## m-HfO2 (-111) slab in vacuum (P21/c, 6 cation layers), with 2 H2O taken up on each face, doped with 2 N for O and 1 O vacancy per 44 Å² cell, dopants in the second cation layer
one-shot HSE06 on r2SCAN+rVV10 orbitals and geometries results
remark: not checked against measurements
N solution energy E_sol (NH3 as source, H2O as by-product): 3.023 eV per N

## a free-standing (001) film of 6 cation layers cut from monoclinic (P21/c) ZrO2, 2×1 cell, bare, doped with 2 N for O and 1 O vacancy per 54 Å² cell, dopants in the second cation layer
one-shot HSE06 on r2SCAN+rVV10 orbitals and geometries results
remark: not checked against measurements; includes a move of the O vacancy to the surface
N solution energy E_sol (NH3 as source, H2O as by-product): 2.696 eV per N

## free-standing (111) slab of polar orthorhombic (Pca21) Hf0.5Zr0.5O2 with 6 cation layers, polar axis c, Hf and Zr in alternate planes, with 1 × (OH⁻ added on the positive face and H⁺ added on the negative face), doped with 2 N for O and 1 O vacancy per 45 Å² cell, dopants in the outermost cation layer at the polarization's positive face
LDA on r2SCAN+rVV10 geometries results
remark: not checked against measurements; includes a lasting rearrangement of the host
N solution energy E_sol (NH3 as source, H2O as by-product): 2.108 eV per N